Calculated properties

## amorphous ternary oxide containing gallium and zinc in a mole ratio of 1 to 5, Zn atom (bonded to 4 O at 1.95 to 2.08 Å) (the lower in coupling of 2 such), quenched, defect-free, sample ID 5
r2SCAN with semicore states results
remark: such values missed their lab check; a learned potential made the glass
⁶⁷Zn NMR quadrupolar coupling parameter C_Q: 12.4 MHz

## amorphous ternary oxide containing indium and zinc in a mole ratio of 1 to 5, Zn atom (bonded to 4 O at 1.93 to 2.07 Å), quenched, defect-free, sample ID 5
r2SCAN with semicore states results
remark: such values missed their lab check; a learned potential made the glass
⁶⁷Zn NMR quadrupolar coupling parameter C_Q: -20.6 MHz

## amorphous ternary oxide containing indium and zinc in a mole ratio of 1 to 2, Zn atom (neighbours O at 1.94, 2.02 and 2.03 Å; H at 1.64 Å; nearest metal Zn at 2.62 Å; 1.64 Å from the defect) at an O vacancy with one H 3.9 Å away (charge -1; as H on metal; the missing O was bonded to 1 In and 3 Zn; the metals nearest to the vacant site are In at 1.7 Å, Zn at 1.8 Å, In at 2.4 Å, In at 2.5 Å and Zn at 3.2 Å)
DFT-r2SCAN results
remark: such values missed their lab check; a learned potential made the glass; it may ionize in a larger cell; metals trap two of the electrons, and in HSE06 such forms are almost never as stable as charge +1; includes a lasting rearrangement of the glass
⁶⁷Zn NMR quadrupolar coupling parameter C_Q: -16.7 MHz
quadrupolar asymmetry parameter ηQ: 0.87

## amorphous ternary oxide containing indium and zinc in a mole ratio of 2 to 1, Zn atom (bonded to 4 O; 3.72 Å from the defect) at interstitial H (charge -1; as H on metal; nearest metals Zn at 2.0 Å, In at 2.0 Å, Zn at 2.0 Å, Zn at 2.3 Å and Zn at 3.1 Å)
HSE06 on r2SCAN geometries results
remark: such values missed their lab check; a learned potential made the glass; it may ionize in a larger cell; usually not the lowest form at this charge
⁶⁷Zn NMR quadrupolar coupling parameter C_Q: 21.0 MHz

## amorphous InGaZnO4 (cooled at 3 K/ps), Zn atom (bonded to 4 O; to 5 O without the defect; 2.21 Å from the defect) at an O vacancy holding two H (charge 0; as two H on metals; the missing O was bonded to 2 In and 2 Zn; nearest metals In at 2.0 Å, Zn at 2.0 Å, Zn at 2.2 Å, In at 2.7 Å and Ga at 3.3 Å)
HSE06 on r2SCAN geometries results
remark: such values missed their lab check; a learned potential made the glass
⁶⁷Zn NMR quadrupolar coupling parameter C_Q: 28.0 MHz

## amorphous ternary oxide containing gallium and zinc in a mole ratio of 1 to 2, Zn atom (neighbours O at 1.99, 2.02 and 2.04 Å; H at 1.58 Å; nearest metal Zn at 2.80 Å; 1.58 Å from the defect) at interstitial H (charge -1; as H on metal; nearest metals Zn at 1.6 Å, Zn at 1.8 Å, Ga at 3.2 Å, Ga at 3.4 Å and Zn at 3.5 Å)
HSE06 on r2SCAN geometries results
remark: such values missed their lab check; a learned potential made the glass; usually not the lowest form at this charge; includes a lasting rearrangement of the glass
⁶⁷Zn NMR quadrupolar coupling parameter C_Q: 29.9 MHz
quadrupolar asymmetry parameter ηQ: 0.69

## amorphous ternary oxide containing gallium and zinc in a mole ratio of 5 to 1, Zn atom (bonded to 4 O; 3.72 Å from the defect) at an O vacancy (charge 0; the missing O was bonded to 1 Ga and 2 Zn; nearest metals Ga at 1.5 Å, Zn at 1.6 Å, Zn at 2.5 Å, Ga at 3.2 Å and Ga at 3.5 Å)
LAK on r2SCAN geometries results
remark: such values missed their lab check; a learned potential made the glass
⁶⁷Zn NMR quadrupolar coupling parameter C_Q: -20.4 MHz

## amorphous ternary oxide containing indium and zinc in a mole ratio of 1 to 3, Zn atom (bonded to 3 O at 1.85 to 1.91 Å), quenched, defect-free, sample ID 6
r2SCAN with semicore states results
remark: such values missed their lab check; a learned potential made the glass
⁶⁷Zn NMR quadrupolar coupling parameter C_Q: 56.6 MHz

## amorphous Ga-Zn oxide (Ga:Zn = 1:1), Zn atom (bonded to 4 O; 2.46 Å from the defect) at interstitial H (charge +1; as a hydroxyl; nearest metals Ga at 2.4 Å, Ga at 2.4 Å, Zn at 2.5 Å, Zn at 2.6 Å and Zn at 2.9 Å)
LAK on r2SCAN geometries results
remark: such values missed their lab check; a learned potential made the glass
⁶⁷Zn NMR quadrupolar coupling parameter C_Q: -24.7 MHz

## amorphous multicomponent oxide with In, Ga and Zn cations in a mole ratio of 1:3:6, Zn atom (bonded to 3 O; to 4 O without the defect; 1.72 Å from the defect) at an O vacancy with one H 2.9 Å away (charge -1; as H on metal; the missing O was bonded to 1 Ga and 3 Zn; the metals nearest to the vacant site are Zn at 1.7 Å, Ga at 1.7 Å, Zn at 1.7 Å, Zn at 2.6 Å and Zn at 2.9 Å)
DFT-r2SCAN results
remark: such values missed their lab check; a learned potential made the glass; metals trap two of the electrons, and in HSE06 such forms are almost never as stable as charge +1
⁶⁷Zn NMR quadrupolar coupling parameter C_Q: 13.6 MHz
quadrupolar asymmetry parameter ηQ: 0.84

## amorphous multicomponent oxide with In, Ga and Zn cations in a mole ratio of 1:3:2, Zn atom (bonded to 5 O; 2.82 Å from the defect) at an O vacancy holding one H (charge -1; as H on metal; the missing O was bonded to 2 Ga and 1 Zn; nearest metals Ga at 1.5 Å, Ga at 1.6 Å, Zn at 2.0 Å, Ga at 3.5 Å and Zn at 3.5 Å)
DFT-r2SCAN results
remark: such values missed their lab check; a learned potential made the glass; metals trap two of the electrons, and in HSE06 such forms are almost never as stable as charge +1
⁶⁷Zn NMR quadrupolar coupling parameter C_Q: -24.5 MHz
quadrupolar asymmetry parameter ηQ: 0.08

## amorphous In-Ga-Zn oxide (In:Ga:Zn = 5:1:6), Zn atom (bonded to 5 O; 3.24 Å from the defect) at interstitial H (charge -1; as H on metal; nearest metals In at 1.8 Å, Ga at 2.2 Å, Zn at 2.6 Å, Zn at 2.7 Å and Ga at 2.9 Å)
DFT-r2SCAN results
remark: such values missed their lab check; a learned potential made the glass; usually not the lowest form at this charge
⁶⁷Zn NMR quadrupolar coupling parameter C_Q: 13.5 MHz
quadrupolar asymmetry parameter ηQ: 0.27

## amorphous In-Ga-Zn oxide (In:Ga:Zn = 4:1:1), Zn atom (bonded to 4 O at 1.88 to 2.05 Å), defect-free, quenched sample 7
LAK on r2SCAN geometries results
remark: such values missed their lab check; a learned potential made the glass
⁶⁷Zn NMR quadrupolar coupling parameter C_Q: 21.8 MHz

## amorphous ternary oxide containing gallium and zinc in a mole ratio of 2 to 1, Zn atom (with a share of the trapped electrons; neighbours O at 1.93, 1.97 and 2.16 Å; nearest metal Ga at 2.37 Å; 4.59 Å from the defect) at an O vacancy holding one H (charge -1; as H on metal; the missing O was bonded to 2 Ga and 1 Zn; nearest metals Zn at 1.8 Å, Ga at 1.8 Å, Ga at 2.4 Å, Ga at 3.0 Å and Ga at 3.2 Å)
LAK on r2SCAN geometries results
remark: such values missed their lab check; a learned potential made the glass; it may ionize in a larger cell; metals trap two of the electrons
⁶⁷Zn NMR quadrupolar coupling parameter C_Q: 13.8 MHz
quadrupolar asymmetry parameter ηQ: 0.67

## amorphous multicomponent oxide with In, Ga and Zn cations in a mole ratio of 2:1:3, Zn atom (bonded to 4 O and 1 H; to 4 O without the defect; 1.87 Å from the defect) at an O vacancy holding two H (charge 0; as two H on metals; the missing O was bonded to 2 In and 2 Zn; nearest metals In at 2.2 Å, In at 2.2 Å, Zn at 2.4 Å, Zn at 3.1 Å and Zn at 3.1 Å)
DFT-r2SCAN results
remark: such values missed their lab check; a learned potential made the glass; the sign means little, as η is near 1
⁶⁷Zn NMR quadrupolar coupling parameter C_Q: 15.6 MHz
quadrupolar asymmetry parameter ηQ: 0.93

## amorphous multicomponent oxide with In, Ga and Zn cations in a mole ratio of 1:1:4, Zn atom (bonded to 4 O at 1.93 to 2.09 Å) (the lower in coupling of 2 such), quenched, defect-free, sample ID 6
r2SCAN with semicore states results
remark: such values missed their lab check; a learned potential made the glass
⁶⁷Zn NMR quadrupolar coupling parameter C_Q: -20.6 MHz

## amorphous In-Ga-Zn oxide (In:Ga:Zn = 1:4:1), Zn atom (bonded to 5 O and 1 H; to 5 O without the defect; 1.80 Å from the defect) at interstitial H (charge -1; as H on metal; nearest metals Ga at 1.6 Å, Zn at 1.8 Å, Ga at 2.8 Å, Ga at 2.9 Å and In at 3.1 Å)
LAK on r2SCAN geometries results
remark: such values missed their lab check; a learned potential made the glass; usually not the lowest form at this charge; includes a lasting rearrangement of the glass
⁶⁷Zn NMR quadrupolar coupling parameter C_Q: 11.4 MHz

## amorphous ternary oxide containing indium and zinc in a mole ratio of 1 to 1, Zn atom (bonded to 4 O; 3.87 Å from the defect) at an O vacancy holding two H (charge +2; as one H on metal and a hydroxyl; the missing O was bonded to 3 In; nearest metals In at 1.9 Å, In at 2.3 Å, In at 2.7 Å, Zn at 3.3 Å and Zn at 3.4 Å)
DFT-r2SCAN results
remark: such values missed their lab check; a learned potential made the glass; includes a lasting rearrangement of the glass
⁶⁷Zn NMR quadrupolar coupling parameter C_Q: 16.4 MHz
quadrupolar asymmetry parameter ηQ: 0.66

## amorphous multicomponent oxide with In, Ga and Zn cations in a mole ratio of 5:1:3, Zn atom (bonded to 4 O; 2.62 Å from the defect) at interstitial H (charge -1; as H on metal; nearest metals Zn at 1.7 Å, In at 1.9 Å, Zn at 2.6 Å, In at 3.2 Å and In at 3.3 Å)
HSE06 on r2SCAN geometries results
remark: such values missed their lab check; a learned potential made the glass; usually not the lowest form at this charge; includes a lasting rearrangement of the glass
⁶⁷Zn NMR quadrupolar coupling parameter C_Q: -14.6 MHz